| compound | symmetry | system | functional | remark | result |
|---|---|---|---|---|---|
| cubic ordered Mg0.25Cd0.75Se | P-43m, no. 215 | electron transport | r²SCAN + SOC | - | S (600 K, doping 1e+18 cm⁻³) -335 μV K⁻¹; S (600 K, doping 1e+19 cm⁻³) -155 μV K⁻¹; S (600 K, doping 1e+20 cm⁻³) -48 μV K⁻¹ |
| triclinic ordered Hf0.875Ti0.125O2 | P1, no. 1 | electron transport | HSE06 + SOC | The electrons are so heavy that they may hop rather than move in bands, which the calculation assumes | S (600 K, doping 1e+18 cm⁻³) -818 μV K⁻¹; S (600 K, doping 1e+19 cm⁻³) -620 μV K⁻¹; S (600 K, doping 1e+20 cm⁻³) -421 μV K⁻¹; S (600 K, doping 1e+21 cm⁻³) -220 μV K⁻¹ |
| orthorhombic SrMoO4 | Cmcm, no. 63 | electron transport | HSE06 + SOC | - | S (600 K, doping 1e+18 cm⁻³) -639 μV K⁻¹; S (600 K, doping 1e+19 cm⁻³) -441 μV K⁻¹; S (600 K, doping 1e+20 cm⁻³) -248 μV K⁻¹; S (600 K, doping 1e+21 cm⁻³) -89 μV K⁻¹ |
| tetragonal Mg2ZnN2 | I4/mmm, no. 139 | electron transport | r²SCAN + SOC | The undoped crystal's own electrons and holes change the coefficient by 10 μV/K or more up to 10¹⁸ per cm³ at 600 K and up to 10¹⁹ at 900 K, and the second set's often at heavier doping and lower temperature too. Those values hang on the gap, and on giving electrons and holes the same relaxation time. r2SCAN usually makes a gap too narrow. HSE06 gives these bands a gap of 1.33 eV | S (600 K, doping 1e+18 cm⁻³) -570 μV K⁻¹; S (600 K, doping 1e+19 cm⁻³) -406 μV K⁻¹; S (600 K, doping 1e+20 cm⁻³) -216 μV K⁻¹; S (600 K, doping 1e+21 cm⁻³) -75 μV K⁻¹ |
| tetragonal Y2Be2GeO7 | P-421m, no. 113 | electron transport | HSE06 + SOC | - | S (600 K, doping 1e+18 cm⁻³) -498 μV K⁻¹; S (600 K, doping 1e+19 cm⁻³) -302 μV K⁻¹; S (600 K, doping 1e+20 cm⁻³) -128 μV K⁻¹ |
| CaZnF4 | I41/a | electrons | r²SCAN + SOC | - | S (600 K, doping 1e+18 cm⁻³) -512 μV K⁻¹; S (600 K, doping 1e+19 cm⁻³) -316 μV K⁻¹; S (600 K, doping 1e+20 cm⁻³) -138 μV K⁻¹ |
| orthorhombic K3NO4 | Pnma, no. 62 | p-type transport | r²SCAN + SOC | The holes are so heavy that they may hop rather than move in bands, which the calculation assumes | S (600 K, doping 1e+18 cm⁻³) 872 μV K⁻¹; S (600 K, doping 1e+19 cm⁻³) 674 μV K⁻¹; S (600 K, doping 1e+20 cm⁻³) 475 μV K⁻¹; S (600 K, doping 1e+21 cm⁻³) 276 μV K⁻¹ |
| cubic Sr6Si2NF | Fm-3m, no. 225 | electron transport | HSE06 + SOC | - | S (600 K, doping 1e+18 cm⁻³) -296 μV K⁻¹; S (600 K, doping 1e+19 cm⁻³) -244 μV K⁻¹; S (600 K, doping 1e+20 cm⁻³) -102 μV K⁻¹ |
| DyAl3(BO3)4 | R32 | electrons | HSE06 hybrid DFT | - | S (600 K, doping 1e+18 cm⁻³) -748 μV K⁻¹; S (600 K, doping 1e+19 cm⁻³) -549 μV K⁻¹; S (600 K, doping 1e+20 cm⁻³) -351 μV K⁻¹; S (600 K, doping 1e+21 cm⁻³) -155 μV K⁻¹ |
| tetragonal Ta2Rh2GaSb | I-42d, no. 122 | electron transport | r²SCAN + SOC | The undoped crystal's own electrons and holes change the coefficient by 10 μV/K or more up to 10¹⁸ per cm³ at 900 K, and the second set's often at heavier doping and lower temperature too. Those values hang on the gap, and on giving electrons and holes the same relaxation time. HSE06 gives these bands a gap of 1.27 eV | S (600 K, doping 1e+18 cm⁻³) -548 μV K⁻¹; S (600 K, doping 1e+19 cm⁻³) -352 μV K⁻¹; S (600 K, doping 1e+20 cm⁻³) -174 μV K⁻¹; S (600 K, doping 1e+21 cm⁻³) -46 μV K⁻¹ |
| rhombohedral InSbSe2 | R-3m, no. 166 | electron transport | r²SCAN + SOC | The undoped crystal's own electrons and holes change the coefficient by 10 μV/K or more up to 10²⁰ per cm³ at 300 K, up to 10²⁰ at 600 K and up to 10²⁰ at 900 K, and the second set's often at heavier doping and lower temperature too. Those values, of which some even have their sign reversed, hang on the overlap, and on giving electrons and holes the same relaxation time. r2SCAN can close a real gap. HSE06 gives these bands no gap | S (600 K, doping 1e+18 cm⁻³) 24 μV K⁻¹; S (600 K, doping 1e+19 cm⁻³) 16 μV K⁻¹; S (600 K, doping 1e+20 cm⁻³) -52 μV K⁻¹; S (600 K, doping 1e+21 cm⁻³) -68 μV K⁻¹ |
| triclinic Ca5Mo2N7 | P-1, no. 2 | p-type transport | HSE06 + SOC | - | S (600 K, doping 1e+18 cm⁻³) 705 μV K⁻¹; S (600 K, doping 1e+19 cm⁻³) 507 μV K⁻¹; S (600 K, doping 1e+20 cm⁻³) 307 μV K⁻¹; S (600 K, doping 1e+21 cm⁻³) 94 μV K⁻¹ |
| alpha-Ga4GeO8 | - | electron transport | HSE06 + SOC | - | S (600 K, doping 1e+18 cm⁻³) -426 μV K⁻¹; S (600 K, doping 1e+19 cm⁻³) -233 μV K⁻¹; S (600 K, doping 1e+20 cm⁻³) -81 μV K⁻¹ |
| orthorhombic KNaTe | Pnma, no. 62 | electron transport | r²SCAN + SOC | - | S (600 K, doping 1e+18 cm⁻³) -402 μV K⁻¹; S (600 K, doping 1e+19 cm⁻³) -212 μV K⁻¹; S (600 K, doping 1e+20 cm⁻³) -70 μV K⁻¹ |
| monoclinic Sc2S3 | C2/c, no. 15 | p-type transport | r²SCAN + SOC | - | S (600 K, doping 1e+18 cm⁻³) 605 μV K⁻¹; S (600 K, doping 1e+19 cm⁻³) 410 μV K⁻¹; S (600 K, doping 1e+20 cm⁻³) 240 μV K⁻¹; S (600 K, doping 1e+21 cm⁻³) 129 μV K⁻¹ |
| monoclinic Bi(HSeO3)(SeO3) | Cc, no. 9 | electron transport | r²SCAN + SOC | - | S (600 K, doping 1e+18 cm⁻³) -684 μV K⁻¹; S (600 K, doping 1e+19 cm⁻³) -485 μV K⁻¹; S (600 K, doping 1e+20 cm⁻³) -287 μV K⁻¹; S (600 K, doping 1e+21 cm⁻³) -93 μV K⁻¹ |